r²SCAN run on Pd6Cu5Au [Cmmm, #65] finished: states at the Fermi level = 0.55 per eV per atom
r2SCAN+U run on Sr4Nb3MoO12 [Im-3m, #229] finished: quadrupole coupling size (Nb) = 31.7 MHz, highest NQR line (Nb) = 5.28 MHz, field gradient Vzz (Mo) = 0.00 ×10²¹ V/m²